Calculated properties

crystal	space group	system	functional	remark	result
Pt (platinum)	Fm-3m, #225	open [11-2] step on the (111) surface, unreconstructed, one layer high, from the vicinal (354) surface with terraces 11.1 Å wide, for the Pt atom with 6 neighbours within 3.32 Å	GGA-PBEsol	-	outward displacement from the bulk site (normal to the vicinal surface) -0.22 Å; mean change in its bond lengths from the bulk -3.8 %; centre of its occupied d states (relative to the Fermi level) -2.54 eV
MgAl2O4 (magnesium aluminium oxide)	Fd-3m, #227	(111) slab, spinel structure, 18.7 Å slab, relaxed in the 1×1 cell, a corrugated cut whose sides interlock by 0.65 Å, with Mg outermost on one side and O on the other, on the side cut with O outermost, for the Al atom 1.19 Å below the outermost atom	r2SCAN meta-GGA	may depend on the slab's thickness	outward displacement from the bulk site -0.19 Å; lateral displacement from the bulk site 0.35 Å; Bader charge 2.45 e; shortest Al-O distance 1.706 Å; atomic magnetic moment 0.00 μB
LiNbO3 (lithium metaniobate)	R3c, #161	(10-10) slab, LiNbO3-type structure, 13.3 Å slab, relaxed in the 1×1 cell, cut between atomic planes 1.13 Å apart, with O outermost on both sides, on one of the slab's two faces, for the O atom 0.90 Å below the outermost atom	r2SCAN meta-GGA	a lower magnetic state may have been missed; a lower structure may be missing; may depend on the slab's thickness	outward displacement from the bulk site 0.01 Å; lateral displacement from the bulk site 0.24 Å; Bader charge -1.06 e; shortest O-Nb distance 1.751 Å
BeO (beryllium monoxide)	P63mc, #186	(0001) slab, wurtzite structure, 21.9 Å slab, relaxed in the 1×1 cell, cut between atomic planes 1.65 Å apart, with Be outermost on one side and O on the other, on the side cut with Be outermost, for the outermost Be atom	r2SCAN meta-GGA	may depend on the slab's thickness	outward displacement from the bulk site 0.01 Å; lateral displacement from the bulk site 0.00 Å; Bader charge 1.61 e; shortest Be-O distance 1.626 Å; atomic magnetic moment 0.00 μB
Co	P63/mmc	step along [0001] on the (10-10) surface, unreconstructed, terrace ending in a close pair of planes, one layer high, from the vicinal (3-1-20) surface with terraces 6.1 Å wide, lowest-energy edge termination in PBEsol, whose least coordinated atom is Co with 7 neighbours, mean over the Co atoms with 11 neighbours within 2.92 Å	GGA-PBEsol	-	outward displacement from the bulk site (normal to the vicinal surface) 0.04 Å; mean change in its bond lengths from the bulk -0.3 %; centre of its occupied d states (relative to the Fermi level) -2.21 eV; atomic magnetic moment 1.60 μB
NiSi2	Fm-3m	(100) surface, fluorite-type structure, 16.2 Å slab, relaxed in the 1×1 cell, cut between atomic planes 1.35 Å apart, with Si outermost on one side and Ni on the other, on the side cut with Si outermost, for the outermost Si atom	r2SCAN meta-GGA	-	outward displacement from the bulk site 0.03 Å; lateral displacement from the bulk site 0.00 Å; Bader charge 0.16 e; shortest Si-Ni distance 2.429 Å
TaN (tantalum(III) nitride)	P-62m, #189	(10-10) slab, ε-phase structure, 18.0 Å slab, relaxed in the 1×1 cell, cut between atomic planes 1.50 Å apart, with Ta and N outermost on one side and Ta on the other, on the side cut with Ta and N outermost, for the N atom 0.10 Å below the outermost atom	r2SCAN meta-GGA	r2SCAN probably overstates the clean faces' magnetism; may depend on the slab's thickness	outward displacement from the bulk site -0.10 Å; lateral displacement from the bulk site 0.02 Å; Bader charge -1.48 e; shortest N-Ta distance 1.913 Å; atomic magnetic moment 0.02 μB
SnS2	P-3m1	(10-10) surface, 1T polytype, 15.9 Å slab, relaxed in the 1×1 cell, cut between atomic planes 1.06 Å apart, with S outermost on both sides, for the S atom 2.32 Å below the outermost atom	r2SCAN+rVV10	-	outward displacement from the bulk site 0.07 Å; lateral displacement from the bulk site 0.12 Å; Bader charge -0.82 e; shortest S-Sn distance 2.557 Å
ZrAl3	I4/mmm	(001) surface, D023 structure, 17.2 Å slab, relaxed in the 1×1 cell, cut between atomic planes 2.14 Å apart, with 1 Al per cell outermost on one side and 2 Al per cell on the other, on the side cut with 1 Al per cell outermost, for the outermost Al atom	r2SCAN meta-GGA	r2SCAN probably overstates the clean faces' magnetism	outward displacement from the bulk site -0.10 Å; lateral displacement from the bulk site 0.00 Å; Bader charge -0.46 e; shortest Al-Zr distance 2.829 Å; atomic magnetic moment 0.00 μB
ZnTe (zinc telluride)	F-43m, #216	(100) slab, 18.3 Å slab, relaxed in the 1×1 cell, cut between atomic planes 1.53 Å apart, with Zn outermost on one side and Te on the other, on the side cut with Te outermost, for the outermost Te atom	r2SCAN meta-GGA	the clean faces are a reconstruction, which may need heat to form; may depend on the slab's thickness	outward displacement from the bulk site 0.01 Å; lateral displacement from the bulk site 0.00 Å; Bader charge -0.34 e; shortest Te-Zn distance 2.613 Å
HfSi2	Cmcm	(110) surface, C49 structure, axes c < a < b, 17.7 Å slab, relaxed in the 1×1 cell, cut between atomic planes 0.70 Å apart, with Si outermost on both sides, on one of the slab's two faces, for the Hf atom 0.53 Å below the outermost atom	r2SCAN meta-GGA	r2SCAN probably overstates the clean faces' magnetism; may depend on the slab's thickness; the slab may have begun to change phase, so it may depend on the thickness	outward displacement from the bulk site -0.10 Å; lateral displacement from the bulk site 0.05 Å; Bader charge 1.19 e; shortest Hf-Si distance 2.614 Å; atomic magnetic moment 0.27 μB
BN	P63mc	(10-10) surface, wurtzite structure, 19.8 Å slab, relaxed in the 1×1 cell, cut between atomic planes 1.47 Å apart, with B and N outermost on both sides, for the N atom 0.58 Å below the outermost atom	r2SCAN meta-GGA	-	outward displacement from the bulk site 0.10 Å; lateral displacement from the bulk site 0.03 Å; Bader charge -2.25 e; shortest N-B distance 1.501 Å